According to DFT-HSE06, tetragonal Rh₂TaHf₃ (P4/mmm) has a density of states within about 0.2 eV of the Fermi level of 0.491 states/eV per atom.
According to DFT-r2SCAN, the (100) surface of ScHfAg (Pnma) (9.5 Å film) has a density of states within about 0.2 eV of the Fermi level of 1.075 states/eV per atom.
At the DFT-HSE06 level, the (11-20) surface of Ta2WMoP4 (P-6m2) (4.9 Å film) shows a density of states within about 0.2 eV of the Fermi level of 0.365 states/eV per atom.
At the r2SCAN+D3(BJ) level, tetragonal Ta₅Se₂ (I4/mmm) shows a density of states within about 0.2 eV of the Fermi level of 0.560 states/eV per atom.
According to DFT-PBEsol, a film, in (001) orientation, of IrTiSc (about 8 Å thick (on the ordered crystal's own axes), with La for the outermost Sc) has a density of states within about 0.2 eV of the Fermi level of 1.145 states/eV per atom, a spin polarisation near the Fermi level of 1.70 % and a largest spin moment on one atom of 0.326 μB.
According to DFT-r2SCAN, the (100) surface of monoclinic Al₉Nb₂Ta (C2/m) (4.3 Å film) has a density of states within about 0.2 eV of the Fermi level of 1.101 states/eV per atom.
At the MVS level, trigonal Ga₂Mn₂Ge (P3̄m1) shows a density of states within about 0.2 eV of the Fermi level of 0.528 states/eV per atom, a spin polarisation near the Fermi level of -55.40 % and a largest spin moment on one atom of 2.649 μB.
According to r2SCAN+SOC, tetragonal In₄AuRh (P4/mmm) has a density of states within about 0.2 eV of the Fermi level of 0.431 states/eV per atom.
According to r2SCAN+SOC, the (101) surface of Ba5Sr4Mg (P4/mmm) (17.2 Å film) has a density of states within about 0.2 eV of the Fermi level of 1.498 states/eV per atom.
According to DFT-r2SCAN, the (100) surface of SrCaSi4 (I-4m2) (6.5 Å film) has a density of states within about 0.2 eV of the Fermi level of 0.407 states/eV per atom.
According to DFT-r2SCAN, the (010) surface of monoclinic InAuPd₄ (C2/m) (5.9 Å film) has a density of states within about 0.2 eV of the Fermi level of 0.674 states/eV per atom.
At the DFT-HSE06 level, the (100) surface of Pd3Cu7 (C2/m) (19.3 Å film) shows a density of states within about 0.2 eV of the Fermi level of 0.195 states/eV per atom.
According to DFT-r2SCAN, the (100) surface of HfMoO4 (Cmmm) (10.0 Å film) has a density of states within about 0.2 eV of the Fermi level of 0.328 states/eV per atom, a spin polarisation near the Fermi level of 99.96 % and a largest spin moment on one atom of 1.491 μB.
According to DFT-HSE06, tetragonal Co₃WTi₄ (P4/mmm) has a density of states within about 0.2 eV of the Fermi level of 0.633 states/eV per atom.
At the DFT-PBEsol level, the (010) surface of Sc7Co2S2 (Imm2) (20.3 Å film) shows a density of states within about 0.2 eV of the Fermi level of 0.898 states/eV per atom.
According to DFT-PBEsol, the (110) surface of tetragonal Cu₃RuY₄ (P4/mmm) (7.2 Å film) has a density of states within about 0.2 eV of the Fermi level of 0.814 states/eV per atom.
At the DFT-PBEsol level, the (110) surface of cubic CrMo (Pm3̄m) (8.4 Å film) shows a density of states within about 0.2 eV of the Fermi level of 1.141 states/eV per atom.
According to DFT-r2SCAN, IrCo5 (Cm) has a density of states within about 0.2 eV of the Fermi level of 0.820 states/eV per atom, a spin polarisation near the Fermi level of -47.84 % and a largest spin moment on one atom of 1.878 μB.
At the WC level, a film, in (101̄0) orientation, of Cu₆La₂Sr (about 13 Å thick ({11-20} on the underlying hexagonal axes)) shows a density of states within about 0.2 eV of the Fermi level of 0.733 states/eV per atom.
At the DFT-r2SCAN level, the (100) surface of MnFeS3 (P21/m) (11.1 Å film) (remark: doubtful: the cell isn't fully relaxed) shows a density of states within about 0.2 eV of the Fermi level of 0.478 states/eV per atom, a spin polarisation near the Fermi level of 44.79 % and a largest spin moment on one atom of 3.516 μB.
At the optPBE-vdW level, the (100) surface of orthorhombic Cu₃Ba₂O₅ (Cmmm) (7.9 Å film) shows a density of states within about 0.2 eV of the Fermi level of 0.783 states/eV per atom.
According to DFT-HSE06, a film, in (110) orientation, of Al₂RhNb (about 8 Å thick (on the ordered crystal's own axes), with Cu for the outermost Al) has a density of states within about 0.2 eV of the Fermi level of 0.542 states/eV per atom.
At the DFT-HSE06 level, the (101) surface of tetragonal AlAg₄La₅ (P4/mmm) (11.0 Å film) shows a density of states within about 0.2 eV of the Fermi level of 0.712 states/eV per atom.
At the DFT-r2SCAN level, the (100) surface of tetragonal IrNbSr (P4/nmm) (11.3 Å film) shows a density of states within about 0.2 eV of the Fermi level of 0.994 states/eV per atom.
According to SG4, the (100) surface of tetragonal ZrScS (P4/nmm) (9.0 Å film) has a density of states within about 0.2 eV of the Fermi level of 0.929 states/eV per atom.
At the MS-B86bl level, trigonal Cd₂EuSb₂ (P3̄m1) shows a density of states within about 0.2 eV of the Fermi level of 0.473 states/eV per atom, a spin polarisation near the Fermi level of 93.34 % and a largest spin moment on one atom of 6.634 μB.
At the DFT-HSE06 level, LaNbSi3 (P63/mmc) shows a density of states within about 0.2 eV of the Fermi level of 0.357 states/eV per atom.
At the DFT-PBEsol level, the (010) surface of Si5CGe4 (Cm) (7.5 Å film) shows a density of states within about 0.2 eV of the Fermi level of 0.173 states/eV per atom.
According to DFT-r2SCAN, the (001) surface of orthorhombic In₂IrSr (Cmcm) (8.0 Å film) has a density of states within about 0.2 eV of the Fermi level of 0.483 states/eV per atom.
At the DFT-r2SCAN level, the (110) surface of monoclinic Sn₂Au₃Pd₂ (C2/m) (9.8 Å film) shows a density of states within about 0.2 eV of the Fermi level of 0.418 states/eV per atom.
At the DFT-PBEsol level, the (101̄0) surface of rhombohedral AlZn₃Y₄ (R3̄m) (4.3 Å film) shows a density of states within about 0.2 eV of the Fermi level of 1.059 states/eV per atom.
At the DFT-r2SCAN level, the (100) surface of orthorhombic BiPd₃ (Pmma) (11.7 Å film) shows a density of states within about 0.2 eV of the Fermi level of 0.459 states/eV per atom.